| Compound | Space group | Case | Functional | Remark | Result | measured |
|---|---|---|---|---|---|---|
| gas-phase reaction WBr4 → WBr3 + Br | - | - | a collision-limit estimate on ωB97M(2)//PBE0-D3(BJ) | not checked against measurements | upper bound on log10(k∞/s⁻¹) at 200 °C -17.8; upper bound on log10(k∞/s⁻¹) at 300 °C -11.7; upper bound on log10(k∞/s⁻¹) at 400 °C -7.4 | - |
| clean (0001) facet of Ru | - | reaction Ru(tmm)(CO)3 → Ru(tmm)(CO)2* + CO* (Ru(tmm)(CO)3 = tricarbonyl(trimethylenemethane)ruthenium) at a full inhibitor layer of butanal (bound by butanal → C4H7O* + ½ H2; 3.8 per nm²), surface cell area 1.57 nm² | rev-vdW-DF2//r2SCAN+rVV10 | not checked against measurements; the inhibitors move aside, over an unknown barrier; the top may be a constrained point on the way into the layer | transition-state energy relative to the separated reactants 1.59 eV; increase in TS energy caused by the inhibitor, relative to the uninhibited surface, each at its best site 4.92 eV | - |
| gas-phase dissociative ionization e⁻ + Zn(CH2tBu)Cl → Zn(CH2tBu)⁺ + Cl + 2 e⁻ | - | - | B2GP-PLYP-D3(BJ)//ωB97X-D3(BJ) | not checked against measurements | minimum energy thermochemically required for the reaction at 0 K 11.28 eV | - |
| Pt1 Si1(2 0 1) slab | Pnma | outer planes as cut: Si/Si/Pt/PtSi at depths of 0.0/0.3/0.6/0.9 Å, axes: 5.7 × 3.6 × 6.0 Å | rev-vdW-DF2 | not checked against measurements | E_vac − E_F 4.99 eV | Pt1 Si1 (Pnma): work function 5.4 eV (300 K) |